Compound, Case, Functional, Remark, "Transition-state energy for polarization switching, relative to the initial polar state [meV per formula unit]", "Energy offset of the reversed-polarization state from the starting state, without dopant migration [meV per formula unit]", "Spontaneous polarisation along c, taken as half the switched charge [μC/cm2]"
Ba-doped polar orthorhombic Hf₀.₅Zr₀.₅O₂ (Pca2₁) with Ba on 3.12% of cation sites and charge-compensating vacancies on 1.56% of O sites, "(111)-oriented film at -1% epitaxial strain, biaxial, one Zr₁₆Hf₁₅BaO₆₃ special quasirandom structure, uniform switching through the Pbcm phase, oxygen ions passing through the cation planes", r2SCAN meta-GGA, not checked against measurements, 147.7, -1.3, 64.2
wurtzite AlN with Mg on 4.17% of the cation sites and Ge on 4.17% of the cation sites, "stress-free, one quasi-random Al44Mg2Ge2N48 cell, uniform polarization reversal through the layered hexagonal structure", DFT-LDA, not checked against measurements, 201.1, 1.5, 135.5